formula, symmetry, case, functional, result
CdZn2S3 (cadmium zinc sulfide), "Imm2, #44", "(100) in-plane biaxial strain of +1%, no out-of-plane cell relaxation", PET-OMat-S+D3(BJ) (machine-learned potential), "energy relative to the unstrained cell 2.104 meV/atom; mean in-plane stress, positive in tension 1.566 GPa"
Mo3ReS8 (molybdenum rhenium sulfide), "Pmm2, #25", "+3% uniaxial deformation along [100], cell otherwise fixed", PBE+D3(BJ), "energy relative to the unstrained cell 7.740 meV/atom; uniaxial stress, positive in tension 4.556 GPa"
double perovskite TiLa2MgO6, -, uniaxial [100] strain of +1.6%, CHGNet 0.3.0 (machine-learned potential), "energy relative to the unstrained cell 1.612 meV/atom; uniaxial stress, positive in tension 2.487 GPa"
alpha-BiI, C2/m, +2.4% shear strain between [010] and [100], r2SCAN+D3(BJ), energy relative to the unstrained cell 1.006 meV/atom; shear stress 0.330 GPa